Simulation summary

crystal, symmetry, theory, remark, result
MgSO3·5H2O, P1, r2SCAN+rVV10, -, G 17 GPa; modulus of elasticity in tension 43 GPa
In3NbS6, C2/m, r2SCAN+rVV10, -, calculated density 4.65 g/cm3; formation energy with respect to competing phases 133 meV/atom; E_coh 4.10 eV/atom; density of states at the Fermi energy 0.19 per eV per atom
Sr4NiO5, Pmmn, r2SCAN+U, -, calculated density 5.29 g/cm3; formation energy with respect to competing phases 31 meV/atom
TiNbN2, P6_3/mmc, r2SCAN, the magnetic order is undecided, magnetic moment 0.0 μ_B/atom
LuCu7O12, Im-3, r2SCAN+U, -, calculated density 7.16 g/cm3; formation energy with respect to competing phases 119 meV/atom
Be4P2Te, P3m1, HSE06, -, theoretical minimum direct energy gap 2.05 eV
ytterbium ferrite, R3c, r2SCAN, -, largest altermagnetic band splitting 0.17 eV; average AM spin splitting 0.020 eV; energy by which the lowest altermagnetic ordering is favored over its best non-AM competitor 39.4 meV per magnetic atom
Y6S11, P2/c, r2SCAN+rVV10, -, calculated density 4.09 g/cm3; E_coh 5.58 eV/atom
Ag2IrGa, P2_1/m, r2SCAN, -, mean atomic volume 16 Å3/atom
Bi2VTe5, P-1, r2SCAN+rVV10, the magnetic order is undecided, largest atom-resolved magnetic moment 1.79 μB; μ_0M 0.07 T; absolute spin polarisation at the Fermi level 13 %; energy change from FM to the most stable non-FM ordering 0.0 meV per magnetic atom
Ag4RuO5, I4/m, r2SCAN, -, mean atomic volume 13 Å3/atom
Nb2WO5I6, C2, r2SCAN+D4, -, calculated density 5.30 g/cm3; formation energy with respect to competing phases 19 meV/atom
MgNi4CrO7, C2/m, HSE06, -, theoretical bandgap energy 1.9 eV
B14Se5, Cmcm, r2SCAN+rVV10, -, bulk modulus K 90 GPa
Na2ZnH2O, Cmc21, r2SCAN, -, mean atomic volume 13 Å3/atom
Li2Y2FeS5, Cm, r2SCAN, -, enthalpy of formation -1.8 eV/atom